Rb2LiAsO4 [Cmc2_1] | DD-r2SCANH with spin-orbit coupling | energy by which the lowest direct gap exceeds the band gap with the DD-r2SCANH functional: 0.04 eV
BaSi(BO3)2 [R-3] | DD-r2SCANH with spin-orbit coupling | energy by which the lowest direct gap exceeds the band gap with the DD-r2SCANH functional: 0.04 eV
BeP2O6 [I-42d] | DD-r2SCANH | energy by which the lowest direct gap exceeds the band gap with the DD-r2SCANH functional: 0.00 eV
KCuF4 [I4/mcm] | DD-r2SCANH with spin-orbit coupling | energy by which the lowest direct gap exceeds the band gap with the DD-r2SCANH functional: 0.03 eV
MgInGaTe4 [I-4] | DD-r2SCANH with spin-orbit coupling | energy by which the lowest direct gap exceeds the band gap with the DD-r2SCANH functional: 0.06 eV
KMgBi [P4/nmm] | DD-r2SCANH with spin-orbit coupling | energy by which the lowest direct gap exceeds the band gap with the DD-r2SCANH functional: 0.00 eV
IrPS [Pca21] | DD-r2SCANH with spin-orbit coupling | energy by which the lowest direct gap exceeds the band gap with the DD-r2SCANH functional: 0.76 eV
CsAgO2 [Cmcm] | DD-r2SCANH with spin-orbit coupling | energy by which the lowest direct gap exceeds the band gap with the DD-r2SCANH functional: 0.30 eV
HgInGaTe4 [I-4] | DD-r2SCANH with spin-orbit coupling | energy by which the lowest direct gap exceeds the band gap with the DD-r2SCANH functional: 0.00 eV
NaNO2 [P-42_1m] | DD-r2SCANH | energy by which the lowest direct gap exceeds the band gap with the DD-r2SCANH functional: 0.39 eV
ScPO4 [I4_1/a] | DD-r2SCANH | energy by which the lowest direct gap exceeds the band gap with the DD-r2SCANH functional: 0.12 eV
Ba2Cd(BO3)2 [R-3m] | DD-r2SCANH with spin-orbit coupling | energy by which the lowest direct gap exceeds the band gap with the DD-r2SCANH functional: 0.00 eV
BaSb2O6 [P-31m] | DD-r2SCANH with spin-orbit coupling | energy by which the lowest direct gap exceeds the band gap with the DD-r2SCANH functional: 0.03 eV
β-Li3N [P63/mmc] | DD-r2SCANH | energy by which the lowest direct gap exceeds the band gap with the DD-r2SCANH functional: 1.06 eV
SrCaRhH5 [Imm2] | DD-r2SCANH with spin-orbit coupling | energy by which the lowest direct gap exceeds the band gap with the DD-r2SCANH functional: 0.04 eV
TlLaO2 [R-3m] | DD-r2SCANH with spin-orbit coupling | energy by which the lowest direct gap exceeds the band gap with the DD-r2SCANH functional: 0.00 eV